At the PET-OMAD-S (machine-learned potential) level, tungsten(VI) sulfide (Pm-3m) (-2.4% biaxial strain in the (111) plane) shows a lowest zone-centre optic mode frequency (negative when imaginary) of 51.01 1/cm.

According to PBE+D3(BJ), BiSbSe3 (C2/m) has a lowest zone-centre optic mode frequency (negative when imaginary) of 43.43 1/cm.